First-principles data

amorphous phase of In-Ga-Zn-O with 4:2:3 cation stoichiometry, In atom (with a share of the trapped electrons; neighbours O at 2.06, 2.24 and 2.29 Å; H at 2.13 Å; nearest metal In at 2.75 Å; 1.7 Å from the defect) at an O vacancy holding one H (charge -1; as H on metal; the missing O was bonded to 3 In; nearest metals In at 1.7 Å, In at 2.1 Å, In at 2.3 Å, Ga at 3.0 Å and Zn at 3.1 Å) by DFT-r2SCAN (remark: such values missed their lab check, which had only other elements; a learned potential made the glass; it may ionize in a larger cell; metals trap two of the electrons, and in HSE06 such forms are almost never as stable as charge +1) -> ¹¹⁵In NQCC (C_Q) -313 MHz, ηQ 0.58
amine-functionalized monoclinic HfO2(001) bearing 3.8 bridging NH2 and 3.8 bridging OH groups per square nanometer, C atom (bonded to 2 H, C and S) of intact adsorbed EtSH, coverage 0.95 × 10¹⁴ cm⁻² by r²SCAN on r²SCAN+rVV10 geometries (remark: the surface is metastable, as it has a lower form) -> Bader charge on C in the ground state -0.13 e, final-state Bader charge of C, including the core-hole charge -1.07 e, increase in the adsorbate's Bader electron population with the core hole (an overestimate of the charge transfer) 0.16
Si (Fd-3m), Si primary knock-on atom (PKA), PKA bonded to 4 Si, 144-atom supercell, T = 0 K, recoil about 3° off [-3-1-1] and 57° from the direction to a bonded neighbor, impact parameter 0.2 Å with the Si atom 4.5 Å ahead, single trajectory at a PKA energy of 22.6 eV by r²SCAN molecular dynamics -> time of maximum potential energy 89.1 fs, displacement of the primary knock-on atom from its lattice site at maximum potential energy 3.00 Å, shortest Si-Si interatomic distance in the supercell during the trajectory 1.63 Å
amorphous InGaZnO4 surface with OH at an areal density of 6.9 nm⁻², surface Ga atom (bonded to 4 O, and to F of the adsorbate; 1.1 Å below the adsorbate-free surface's top heavy atom) beside the adsorbed product of the step O-H* + WF6 → O-WF5* + HF, coverage 0.86 × 10¹⁴ cm⁻² by HSE06 ΔSCF on r²SCAN+rVV10 geometries (remark: its lab check passed, but had no case like this; one small patch, and a learned potential made the glass; the surface is metastable, as it has a lower form; the product may have lower forms) -> Ga 2p3/2 core-level shift with respect to the substrate line 0.80 eV